When Mg6SO3Se2 in P1, no. 1 is calculated with mBJ, the average electron effective mass is 0.34 m₀. We ran r2SCAN on Y2PbSnO6 in R-3, no. 148 and found that its average electron effective mass is 1.13 m₀. We ran PBEsol on NaAlTe2 in C2 and found that its average electron effective mass is 0.89 m₀. We ran PBEsol on CaNbVO6 in Cm (remark: doubtful) and found that its average electron effective mass is 2.50 m₀.